First-principles data

According to ωB97M(2)//PBE0-D3(BJ), the gas-phase reaction Ga(NMe2)3 + H2S → Ga(NMe2)2(SH) + HNMe2 (remark: not checked against measurements) has a reaction enthalpy ΔH_r at T = 298 K of -56.0 kJ/mol.
According to r2SCAN-D4//ωB97X-D3(BJ), the gas-phase oxidative addition RhCl(PF3)2 + HI → RhHClI(PF3)2 (remark: the same calculation in ωB97M-V missed its lab check on transition metals' reaction enthalpies) has an enthalpy change of the reaction at 298 K of -112.6 kJ/mol.
At the PBE0-D3(BJ) level, the gas-phase reaction Ti(C6H6)2 → Ti(C6H6) + C6H6 (remark: not checked against measurements; a ground state's spin is unsure) shows a reaction enthalpy Δ_rH at T = 298 K of 302.2 kJ/mol and a ΔrS at 298 K, 1 bar of 198 J/(mol K).
At the ωB97M(2)//PBE0-D3(BJ) level, the gas-phase reaction Al(N(CH3)2)2(dmap) → Al(N(CH3)2)2 + dmap (dmap: 1-dimethylamino-2-propoxide) (remark: not checked against measurements) shows a reaction enthalpy Δ_rH at T = 298 K of 571.2 kJ/mol.
At the CCSD(T)//PBE0-D3(BJ) level, the gas-phase reaction AsH2(tBu) → As(tBu) + H2 (remark: not checked against measurements) shows a reaction enthalpy ΔH_r at T = 298 K of 160.7 kJ/mol.
According to r2SCAN-D4//ωB97X-D3(BJ), the vapor-phase conversion of Rh(CH2CHCH2)(CO)2 into RhH(CH2CHCH2)(SiHCl2)(CO)2 via SiH2Cl2 oxidative addition (remark: the same calculation in ωB97M-V missed its lab check on transition metals' reaction enthalpies; a species has a lower, rearranged form) has an enthalpy change of the reaction at 298 K of -42.2 kJ/mol.
According to ωB97M-V//PBE0-D3(BJ), the gas-phase reaction Rh(MeCp)(chd) → Rh(MeCp) + chd (chd: 1,3-cyclohexadiene) (remark: not checked against measurements; unsure, as CCSD(T) disagrees) has a reaction enthalpy Δ_rH at T = 298 K of 311.8 kJ/mol.
According to PBE0-D3(BJ), the gas-phase reaction Te(iPr)2 → TeH(iPr) + propene (remark: not checked against measurements) has a reaction enthalpy ΔH_r at T = 298 K of 99.8 kJ/mol and a molar reaction entropy Δ_rS_m at 298 K and 1 bar of 189 J/(mol K).
According to PBE0-D3(BJ), the gas-phase reaction CH2NH → CH2N + H has a reaction enthalpy Δ_rH at T = 298 K of 353.9 kJ/mol and a ΔrS at 298 K, 1 bar of 112 J/(mol K).
According to CCSD(T)//PBE0-D3(BJ), the gas-phase reaction SiI2(CH3)2 → SiI(CH3)2 + I has a reaction enthalpy Δ_rH at T = 298 K of 317.6 kJ/mol.
According to PBE0-D3(BJ)//ωB97X-D3(BJ), the gas-phase reaction MoOF4 + SiH3OSiOSiH3 → MoO(SiF(OSiH3)2)F3 (second reactant: a molecular model of a twofold Si, which is a silylene; surface modeled: silica) (remark: not checked against measurements) has an enthalpy change of the reaction at 298 K of -209.1 kJ/mol.
At the ωB97M(2)//PBE0-D3(BJ) level, the gas-phase reaction SiPh(OMe)3 → SiHPh(OMe)2 + HCHO (remark: not checked against measurements) shows a reaction enthalpy ΔH_r at T = 298 K of 203.0 kJ/mol.
At the ωB97M-V//PBE0-D3(BJ) level, the gas-phase reaction Si(CH3)3(N(C(CH3)(NCH3))(CH3)) → CH3NC(CH3)NCH2 + SiH(CH3)3 (remark: not checked against measurements) shows a reaction enthalpy Δ_rH at T = 298 K of 181.0 kJ/mol.
According to r2SCAN-D4//ωB97X-D3(BJ), the gas-phase silylation NbCl5 + Si2H6 → Nb(SiH3)Cl4 + SiH3Cl (remark: not checked against measurements) has an enthalpy change of the reaction at 298 K of 21.1 kJ/mol.
According to ωB97M-V//ωB97X-D3(BJ), the gas-phase protolysis MoCl4 + CH3CH(CH3)OH → Mo(CH3CH(CH3)O)Cl3 + HCl (remark: this method missed its lab check on transition metals' reaction enthalpies) has an enthalpy change of the reaction at 298 K of -0.3 kJ/mol, a Gibbs free energy of the products relative to the reactants at 100 °C and 1 bar of 6.3 kJ/mol, a Gibbs free energy of the products relative to the reactants at 200 °C and 1 bar of 8.7 kJ/mol, a Gibbs free energy of the products relative to the reactants at 300 °C and 1 bar of 11.1 kJ/mol and a Gibbs free energy of the products relative to the reactants at 400 °C and 1 bar of 13.4 kJ/mol.
At the ωB97M-V//PBE0-D3(BJ) level, the gas-phase reaction Se(SiMe3)2 + H2O → Se(SiMe3)(OH) + SiHMe3 (remark: not checked against measurements) shows a reaction enthalpy ΔH_r at T = 298 K of 190.2 kJ/mol, a reaction Gibbs free energy at 298 K and 1 bar of 179 kJ/mol, a reaction Gibbs free energy at 500 K and 1 bar of 171 kJ/mol and a reaction Gibbs free energy at 700 K and 1 bar of 163 kJ/mol.
At the PW6B95-D3(BJ)//ωB97X-D3(BJ) level, the gas-phase abstraction Si(CH3)3(N(CH3)2) + CH3 → Si(CH3)3(N(CH2)(CH3)) + CH4 shows an enthalpy change of the reaction at 298 K of -67.6 kJ/mol.
At the ωB97M(2)//PBE0-D3(BJ) level, the gas-phase reaction Al(acac)3 + H2O → Al(OH)(acac)2 + Hacac (acac: acetylacetonato) (remark: not checked against measurements) shows a reaction enthalpy ΔH_r at T = 298 K of 82.2 kJ/mol.
At the ωB97M-V//PBE0-D3(BJ) level, the gas-phase reaction CH3C(CH2)NH2 → CH3C(CH2)NH + H shows a reaction enthalpy Δ_rH at T = 298 K of 374.9 kJ/mol.
At the CCSD(T)//PBE0-D3(BJ) level, the gas-phase reaction Al(C2H5)Br2 → Al(CH2)Br2 + CH3 (remark: not checked against measurements) shows a reaction enthalpy Δ_rH at T = 298 K of 344.3 kJ/mol.
According to ωB97M-V//PBE0-D3(BJ), the gas-phase reaction SiH2Cl2 → SiCl2 + H2 (remark: not checked against measurements) has a reaction enthalpy Δ_rH at T = 298 K of 140.0 kJ/mol.
At the PBE0-D3(BJ) level, the gas-phase reaction ZnMe(OMe) → ZnHMe + HCHO (remark: not checked against measurements) shows a reaction enthalpy ΔH_r at T = 298 K of 131.7 kJ/mol and a molar reaction entropy Δ_rS_m at 298 K and 1 bar of 125 J/(mol K).
According to ωB97M-V//PBE0-D3(BJ), the gas-phase reaction Si(NMe2)4 → SiH(NMe2)3 + MeN=CH2 (remark: not checked against measurements) has a reaction enthalpy ΔH_r at T = 298 K of 167.6 kJ/mol, a reaction Gibbs free energy at 298 K and 1 bar of 110 kJ/mol, a reaction Gibbs free energy at 500 K and 1 bar of 71 kJ/mol and a reaction Gibbs free energy at 700 K and 1 bar of 33 kJ/mol.
According to CCSD(T)//PBE0-D3(BJ), the gas-phase reaction PI3 + NH3 → PI2(NH2) + HI (remark: not checked against measurements) has a reaction enthalpy ΔH_r at T = 298 K of 18.0 kJ/mol.
According to ωB97M(2)//PBE0-D3(BJ), the gas-phase reaction Bi(NEt2)3 → BiH(NEt2)2 + EtN=CHMe (remark: not checked against measurements) has a reaction enthalpy ΔH_r at T = 298 K of 81.5 kJ/mol.
At the ωB97M-V//PBE0-D3(BJ) level, the gas-phase reaction Ba(NMe2)2 → BaH(NMe2) + MeN=CH2 (remark: not checked against measurements) shows a reaction enthalpy ΔH_r at T = 298 K of 166.3 kJ/mol, a reaction Gibbs free energy at 298 K and 1 bar of 116 kJ/mol, a reaction Gibbs free energy at 500 K and 1 bar of 78 kJ/mol and a reaction Gibbs free energy at 700 K and 1 bar of 41 kJ/mol.
At the r2SCAN-D4//ωB97X-D3(BJ) level, vapor-phase HCl addition to WOF4 producing W(OH)ClF4 (remark: not checked against measurements) shows an enthalpy change of the reaction at 298 K of -17.2 kJ/mol.
At the PBE0-D3(BJ) level, the gas-phase reaction B(OiPr)3 + HF → BF(OiPr)2 + iPrOH (remark: not checked against measurements) shows a reaction enthalpy ΔH_r at T = 298 K of -11.2 kJ/mol and a molar reaction entropy Δ_rS_m at 298 K and 1 bar of 57 J/(mol K).
According to ωB97M-V//PBE0-D3(BJ), the gas-phase reaction CH3CHO → CH3CO + H (remark: not checked against measurements) has a reaction enthalpy Δ_rH at T = 298 K of 371.5 kJ/mol.
According to r2SCAN-D4//ωB97X-D3(BJ), the homogeneous gas reaction AlH(CH3)2 + OH → Al(CH3)2 + H2O (abstraction route) has an enthalpy change of the reaction at 298 K of -137.4 kJ/mol.
At the CCSD(T)//PBE0-D3(BJ) level, the gas-phase reaction Al(MeCp)(CH3)2 → AlH(CH3)2 + cyclo[C(CH2)CHCHCHCH] (remark: the same calculation in ωB97M-V missed its lab check) shows a reaction enthalpy Δ_rH at T = 298 K of 182.8 kJ/mol.
At the r2SCAN-D4//ωB97X-D3(BJ) level, the vapor-phase conversion of Ni(PF3)3 into Ni(SiH2Cl)Cl(PF3)3 via SiH2Cl2 oxidative addition (remark: the same calculation in ωB97M-V missed its lab check on transition metals' reaction enthalpies; a species has a lower, rearranged form) shows an enthalpy change of the reaction at 298 K of -14.2 kJ/mol.